Formula	System	Method	Remark	Shortest Ru–Ru bond length [Å]	Longest Ru–Ru bond [Å]	Ru–O(ads) bond length [Å]
Ru(0001) with a quarter monolayer of atomic oxygen adsorbed at hcp hollows in a (2×2) arrangement	surface Ru atom (bonded to 9 Ru, and to O of the adsorbate; 1.2 Å below the adsorbate-free surface's top heavy atom) beside reacted SOCl2 (split into OS (on Ru) and 2 × Cl (on Ru)), coverage 0.99 per nm²	r²SCAN+rVV10	other products may be lower	2.57	2.72	2.08